Calculated properties

Compound & System & Theory & Remark & Adsorption energy (negative if bound) [eV] \\
\hline
HfI4 adsorbed at the a-SiO2 surface with an F density of 4.1 per nm² & coverage 0.69 per nm², intact & ωB97M-V//r²SCAN+rVV10 & not checked against measurements; one small patch, and a learned potential made the glass; the surface is metastable, as it has a lower form & -0.64 \\